DFT results

DFT-r2SCAN gives an O atom (bonded to 1 In and 3 Zn; 2.22 Å from the defect) at an O vacancy (charge +2; the missing O was bonded to 1 In, 1 Ga and 2 Zn; nearest metals Zn at 2.1 Å, Zn at 2.3 Å, Ga at 2.3 Å, In at 2.6 Å and Ga at 2.9 Å) in a-In–Ga–Zn–O with cation ratio In:Ga:Zn = 1:1:4 (remark: not checked against measurements; a learned potential made the glass; without the cell's charged background, about 0.2 eV higher per unit of positive charge; with the core hole its sign may differ) an O 1s binding energy shift in the initial-state approximation, relative to the O mean in the pristine film of 1.14 eV and an initial-state O 1s core-level binding energy shift relative to the same atom in the defect-free structure of 0.89 eV. DFT-r2SCAN gives an O atom (neighbours Zn at 2.02 Å (which has 4 O), Ga at 2.07 Å (5 O), Zn at 2.10 Å (4 O), In at 2.21 Å (5 O); 3.83 Å from the defect) at an O vacancy (charge +2; the missing O was bonded to 4 Zn; nearest metals Zn at 2.0 Å, Zn at 2.1 Å, Zn at 2.1 Å, Zn at 2.3 Å and Ga at 3.3 Å) in a-In–Ga–Zn–O with cation ratio In:Ga:Zn = 5:1:6 (remark: not checked against measurements; a learned potential made the glass; without the cell's charged background, about 0.2 eV higher per unit of positive charge; with the core hole its sign may differ) an O 1s binding energy shift in the initial-state approximation, relative to the O mean in the pristine film of 0.32 eV and an initial-state O 1s core-level binding energy shift relative to the same atom in the defect-free structure of -0.57 eV. DFT-r2SCAN predicts that an O atom (bonded to 2 In, 1 Ga and 1 Zn; 3.45 Å from the defect) at interstitial H (charge +1; as a hydroxyl; nearest metals Ga at 2.4 Å, Zn at 2.6 Å, Ga at 2.7 Å, Ga at 3.3 Å and In at 3.4 Å) in amorphous In-Ga-Zn oxide (In:Ga:Zn = 1:2:1) (remark: not checked against measurements; a learned potential made the glass; without the cell's charged background, about 0.2 eV higher per unit of positive charge; with the core hole its sign may differ) has an O 1s binding energy shift in the initial-state approximation, relative to the O mean in the pristine film of -0.03 eV and an initial-state O 1s core-level binding energy shift relative to the same atom in the defect-free structure of 0.09 eV. DFT-r2SCAN gives an O atom (bonded to 3 Ga; 2.66 Å from the defect) at an O vacancy with one H 2.1 Å away (charge -1; as H on metal; the missing O was bonded to 3 Ga; the metals nearest to the vacant site are Ga at 1.4 Å, Ga at 1.6 Å, Ga at 2.2 Å, Ga at 3.2 Å and Ga at 3.6 Å) in amorphous-phase Ga2O3 (remark: not checked against measurements; a learned potential made the glass; metals trap two of the electrons; without the cell's charged background, about 0.2 eV higher per unit of positive charge; with the core hole its sign may differ) an O 1s binding energy shift in the initial-state approximation, relative to the O mean in the pristine film of 0.29 eV and an initial-state O 1s core-level binding energy shift relative to the same atom in the defect-free structure of -0.18 eV. DFT-r2SCAN predicts that an O atom (neighbours Zn at 1.91 Å (which has 4 O), Zn at 1.93 Å (4 O), In at 2.08 Å (4 O); 2.58 Å from the defect) at an O vacancy holding two H (charge 0; as two H on metals; the missing O was bonded to 3 In and 1 Zn; nearest metals In at 1.7 Å, Zn at 2.3 Å, In at 2.4 Å, In at 2.7 Å and In at 3.6 Å) in a-InZnO (In:Zn = 1:3) (remark: not checked against measurements; a learned potential made the glass; with the core hole its sign may differ) has an O 1s binding energy shift in the initial-state approximation, relative to the O mean in the pristine film of -0.97 eV and an initial-state O 1s core-level binding energy shift relative to the same atom in the defect-free structure of -0.69 eV. DFT-r2SCAN predicts that an O atom (neighbours In at 2.08 Å (which has 6 O), In at 2.17 Å (6 O), In at 2.28 Å (5 O), In at 2.29 Å (6 O)) in a-InZnO (In:Zn = 5:1) (defect-free, quenched sample 7) (remark: not checked against measurements; a learned potential made the glass) has an O 1s binding energy shift in the initial-state approximation, relative to the O mean in the pristine film of 0.18 eV. DFT-r2SCAN gives an O atom (neighbours Ga at 1.84 Å (which has 4 O), Ga at 1.86 Å (5 O), In at 2.05 Å (6 O); 3.53 Å from the defect) at an O vacancy with one H 4.3 Å away (charge -1; as H on metal; the missing O was bonded to 2 In and 1 Ga; the metals nearest to the vacant site are In at 1.8 Å, In at 2.0 Å, In at 2.2 Å, In at 2.3 Å and In at 3.8 Å) in a-InGaO (In:Ga = 2:1) (remark: not checked against measurements; a learned potential made the glass; it may ionize in a larger cell; metals trap two of the electrons, and in HSE06 such forms are almost never as stable as charge +1; without the cell's charged background, about 0.2 eV higher per unit of positive charge; with the core hole its sign may differ) an O 1s binding energy shift in the initial-state approximation, relative to the O mean in the pristine film of -0.86 eV and an initial-state O 1s core-level binding energy shift relative to the same atom in the defect-free structure of -0.48 eV. DFT-r2SCAN gives an O atom (bonded to 2 In and 1 Ga; 3.01 Å from the defect) at an O vacancy holding two H (charge 0; as two H on metals; the missing O was bonded to 1 In and 2 Zn; nearest metals Zn at 2.0 Å, In at 2.0 Å, Zn at 2.3 Å, In at 3.2 Å and Ga at 3.5 Å) in a-In–Ga–Zn–O with cation ratio In:Ga:Zn = 3:1:2 (remark: not checked against measurements; a learned potential made the glass; with the core hole its sign may differ) an O 1s binding energy shift in the initial-state approximation, relative to the O mean in the pristine film of 0.11 eV and an initial-state O 1s core-level binding energy shift relative to the same atom in the defect-free structure of 0.01 eV. DFT-r2SCAN gives an O atom (bonded to 2 In and 1 Ga; 3.64 Å from the defect) at an O vacancy (charge 0; the missing O was bonded to 4 In; nearest metals In at 1.9 Å, In at 2.2 Å, In at 2.3 Å, In at 2.7 Å and In at 3.9 Å) in a-In–Ga–Zn–O with cation ratio In:Ga:Zn = 4:1:1 (remark: not checked against measurements; a learned potential made the glass; with the core hole its sign may differ) an O 1s binding energy shift in the initial-state approximation, relative to the O mean in the pristine film of -0.10 eV and an initial-state O 1s core-level binding energy shift relative to the same atom in the defect-free structure of -0.16 eV. DFT-r2SCAN predicts that an O atom (bonded to 4 Zn; 3.40 Å from the defect) at an O vacancy holding one H (charge -1; as H on metal; the missing O was bonded to 2 In and 2 Zn; nearest metals In at 2.2 Å, In at 2.3 Å, Zn at 2.4 Å, Ga at 2.9 Å and Zn at 3.0 Å) in a-In–Ga–Zn–O with cation ratio In:Ga:Zn = 2:1:3 (remark: not checked against measurements; a learned potential made the glass; it may ionize in a larger cell; metals trap two of the electrons, and in HSE06 such forms are almost never as stable as charge +1; without the cell's charged background, about 0.2 eV higher per unit of positive charge; with the core hole its sign may differ) has an O 1s binding energy shift in the initial-state approximation, relative to the O mean in the pristine film of 0.52 eV and an initial-state O 1s core-level binding energy shift relative to the same atom in the defect-free structure of 0.06 eV. DFT-r2SCAN predicts that an O atom (bonded to 1 Ga and 2 Zn; 1.73 Å from the defect) at interstitial H (charge -1; as a hydroxyl; nearest metals Zn at 2.2 Å, Zn at 2.3 Å, Ga at 2.4 Å, Ga at 2.5 Å and Zn at 2.6 Å) in a-GaZnO (Ga:Zn = 1:1) (remark: not checked against measurements; a learned potential made the glass; metals trap two of the electrons; includes a lasting rearrangement of the glass; without the cell's charged background, about 0.2 eV higher per unit of positive charge; with the core hole its sign may differ) has an O 1s binding energy shift in the initial-state approximation, relative to the O mean in the pristine film of 0.13 eV and an initial-state O 1s core-level binding energy shift relative to the same atom in the defect-free structure of 0.52 eV. DFT-r2SCAN gives an O atom (bonded to 1 In, 1 Ga and 2 Zn; to 1 Ga and 2 Zn without the defect; 3.76 Å from the defect) at an O vacancy holding one H (charge -1; as H on metal; the missing O was bonded to 1 In, 1 Ga and 2 Zn; nearest metals Ga at 1.8 Å, Zn at 1.8 Å, In at 2.4 Å, Zn at 2.4 Å and Ga at 2.6 Å) in a-In–Ga–Zn–O with cation ratio In:Ga:Zn = 3:2:1 (remark: not checked against measurements; a learned potential made the glass; it may ionize in a larger cell; metals trap two of the electrons, and in HSE06 such forms are almost never as stable as charge +1; without the cell's charged background, about 0.2 eV higher per unit of positive charge; with the core hole its sign may differ) an O 1s binding energy shift in the initial-state approximation, relative to the O mean in the pristine film of 0.07 eV and an initial-state O 1s core-level binding energy shift relative to the same atom in the defect-free structure of 0.05 eV. DFT-r2SCAN predicts that an O atom (bonded to 1 In and 3 Zn; 2.99 Å from the defect) at interstitial H (charge -1; as H on metal; nearest metals Zn at 1.6 Å, In at 1.9 Å, Ga at 3.4 Å, Zn at 3.5 Å and Zn at 3.5 Å) in a-In–Ga–Zn–O with cation ratio In:Ga:Zn = 2:1:2 (remark: not checked against measurements; a learned potential made the glass; usually not the lowest form at this charge; without the cell's charged background, about 0.2 eV higher per unit of positive charge; with the core hole its sign may differ) has an O 1s binding energy shift in the initial-state approximation, relative to the O mean in the pristine film of 0.20 eV and an initial-state O 1s core-level binding energy shift relative to the same atom in the defect-free structure of -0.12 eV. DFT-r2SCAN predicts that an O atom (bonded to 2 In and 1 Zn; 3.53 Å from the defect) at an O vacancy (charge +2; the missing O was bonded to 1 In and 3 Zn; nearest metals Zn at 2.1 Å, Zn at 2.3 Å, In at 2.6 Å, Zn at 2.9 Å and Zn at 2.9 Å) in amorphous In-Zn oxide (In:Zn = 1:2) (remark: not checked against measurements; a learned potential made the glass; without the cell's charged background, about 0.2 eV higher per unit of positive charge; with the core hole its sign may differ) has an O 1s binding energy shift in the initial-state approximation, relative to the O mean in the pristine film of 0.06 eV and an initial-state O 1s core-level binding energy shift relative to the same atom in the defect-free structure of 0.33 eV. DFT-r2SCAN gives an O atom (bonded to 3 In and 1 Ga; 3.47 Å from the defect) at an O vacancy holding one H (charge -1; as H on metal; the missing O was bonded to 4 In; nearest metals In at 1.7 Å, In at 2.3 Å, In at 2.4 Å, In at 2.7 Å and In at 3.2 Å) in amorphous In-Ga oxide (In:Ga = 3:1) (remark: not checked against measurements; a learned potential made the glass; it may ionize in a larger cell; metals trap two of the electrons, and in HSE06 such forms are almost never as stable as charge +1; without the cell's charged background, about 0.2 eV higher per unit of positive charge; with the core hole its sign may differ) an O 1s binding energy shift in the initial-state approximation, relative to the O mean in the pristine film of 0.26 eV and an initial-state O 1s core-level binding energy shift relative to the same atom in the defect-free structure of 0.21 eV. DFT-r2SCAN gives an O atom (bonded to 3 Ga; 2.95 Å from the defect) at an O vacancy (charge 0; the missing O was bonded to 2 Ga and 1 Zn; nearest metals Ga at 1.2 Å, Ga at 1.6 Å, Zn at 2.5 Å, Ga at 3.1 Å and Ga at 3.3 Å) in a-GaZnO (Ga:Zn = 5:1) (remark: not checked against measurements; a learned potential made the glass; with the core hole its sign may differ) an O 1s binding energy shift in the initial-state approximation, relative to the O mean in the pristine film of 0.43 eV and an initial-state O 1s core-level binding energy shift relative to the same atom in the defect-free structure of -0.25 eV. DFT-r2SCAN gives an O atom (bonded to 3 Ga; 3.74 Å from the defect) at interstitial H (charge +1; as a hydroxyl; nearest metals Ga at 2.3 Å, Ga at 2.4 Å, Ga at 2.6 Å, Zn at 2.6 Å and Zn at 3.0 Å) in a-GaZnO (Ga:Zn = 2:1) (remark: not checked against measurements; a learned potential made the glass; without the cell's charged background, about 0.2 eV higher per unit of positive charge; with the core hole its sign may differ) an O 1s binding energy shift in the initial-state approximation, relative to the O mean in the pristine film of 0.50 eV and an initial-state O 1s core-level binding energy shift relative to the same atom in the defect-free structure of 0.12 eV. DFT-r2SCAN gives an O atom (of a hydroxyl; neighbours Zn at 1.99 Å (which has 4 O), Zn at 2.14 Å (5 O), In at 2.26 Å (5 O); H at 0.989 Å; 0.99 Å from the defect) at interstitial H (charge -1; as a hydroxyl; nearest metals Zn at 2.5 Å, Zn at 2.6 Å, Zn at 2.6 Å, Zn at 2.6 Å and In at 2.7 Å) in a-In–Ga–Zn–O with cation ratio In:Ga:Zn = 1:1:2 (remark: not checked against measurements; a learned potential made the glass; it may ionize in a larger cell; metals trap two of the electrons, and in HSE06 such forms are almost never as stable as charge +1; includes a lasting rearrangement of the glass; without the cell's charged background, about 0.2 eV higher per unit of positive charge; with the core hole its sign may differ) an O 1s binding energy shift in the initial-state approximation, relative to the O mean in the pristine film of 0.02 eV and an initial-state O 1s core-level binding energy shift relative to the same atom in the defect-free structure of 0.49 eV. DFT-r2SCAN gives an O atom (bonded to 2 Ga and 2 Zn; 3.70 Å from the defect) at an O vacancy (charge +2; the missing O was bonded to 1 Ga and 3 Zn; nearest metals Zn at 2.0 Å, Zn at 2.5 Å, Zn at 2.8 Å, Zn at 2.8 Å and Ga at 3.0 Å) in a-In–Ga–Zn–O with cation ratio In:Ga:Zn = 1:3:6 (remark: not checked against measurements; a learned potential made the glass; includes a lasting rearrangement of the glass; without the cell's charged background, about 0.2 eV higher per unit of positive charge; with the core hole its sign may differ) an O 1s binding energy shift in the initial-state approximation, relative to the O mean in the pristine film of 0.39 eV and an initial-state O 1s core-level binding energy shift relative to the same atom in the defect-free structure of -0.33 eV. DFT-r2SCAN gives an O atom (neighbours Zn at 2.18 Å (which has 4 O), In at 2.21 Å (6 O), In at 2.23 Å (5 O), In at 2.28 Å (6 O)) in amorphous In-Zn oxide (In:Zn = 2:1) (defect-free, quenched sample 5) (remark: not checked against measurements; a learned potential made the glass) an O 1s binding energy shift in the initial-state approximation, relative to the O mean in the pristine film of 0.01 eV. DFT-r2SCAN gives an O atom (bonded to 3 In; 2.81 Å from the defect) at an O vacancy (charge +2; the missing O was bonded to 4 In; nearest metals In at 2.2 Å, In at 2.4 Å, In at 2.6 Å, Ga at 2.7 Å and In at 2.8 Å) in amorphous In-Ga-Zn oxide (In:Ga:Zn = 2:3:1) (remark: not checked against measurements; a learned potential made the glass; without the cell's charged background, about 0.2 eV higher per unit of positive charge; with the core hole its sign may differ) an O 1s binding energy shift in the initial-state approximation, relative to the O mean in the pristine film of -0.13 eV and an initial-state O 1s core-level binding energy shift relative to the same atom in the defect-free structure of 0.49 eV. DFT-r2SCAN predicts that an O atom (bonded to 1 Ga and 2 Zn; to 1 Ga and 3 Zn without the defect; 3.71 Å from the defect) at an O vacancy (charge +2; the missing O was bonded to 3 Zn; nearest metals Zn at 1.8 Å, Zn at 1.9 Å, Ga at 3.0 Å, Ga at 3.1 Å and Ga at 3.2 Å) in amorphous Ga-Zn oxide (Ga:Zn = 1:2) (remark: not checked against measurements; a learned potential made the glass; includes a lasting rearrangement of the glass; without the cell's charged background, about 0.2 eV higher per unit of positive charge; with the core hole its sign may differ) has an O 1s binding energy shift in the initial-state approximation, relative to the O mean in the pristine film of -0.05 eV and an initial-state O 1s core-level binding energy shift relative to the same atom in the defect-free structure of -0.24 eV. DFT-r2SCAN gives an O atom (bonded to 2 In and 1 Ga; 3.38 Å from the defect) at an O vacancy holding two H (charge 0; as two H on metals; the missing O was bonded to 3 In and 1 Ga; nearest metals Ga at 1.9 Å, In at 2.3 Å, In at 2.4 Å, In at 2.8 Å and Zn at 3.3 Å) in amorphous InGaZnO4 of low density (5.53 g/cm³) (remark: not checked against measurements; a learned potential made the glass; includes a lasting rearrangement of the glass; with the core hole its sign may differ) an O 1s binding energy shift in the initial-state approximation, relative to the O mean in the pristine film of -0.19 eV and an initial-state O 1s core-level binding energy shift relative to the same atom in the defect-free structure of 0.05 eV. DFT-r2SCAN gives an O atom (bonded to 2 In, 1 Ga and 1 Zn; 2.78 Å from the defect) at an O vacancy with one H 2.3 Å away (charge -1; as H on metal; the missing O was bonded to 1 In and 2 Ga; the metals nearest to the vacant site are Ga at 1.7 Å, In at 1.7 Å, Ga at 2.2 Å, Zn at 3.2 Å and In at 3.2 Å) in a-In–Ga–Zn–O with cation ratio In:Ga:Zn = 2:1:1 (remark: not checked against measurements; a learned potential made the glass; it may ionize in a larger cell; metals trap two of the electrons, and in HSE06 such forms are almost never as stable as charge +1; without the cell's charged background, about 0.2 eV higher per unit of positive charge; with the core hole its sign may differ) an O 1s binding energy shift in the initial-state approximation, relative to the O mean in the pristine film of 0.57 eV and an initial-state O 1s core-level binding energy shift relative to the same atom in the defect-free structure of 0.20 eV.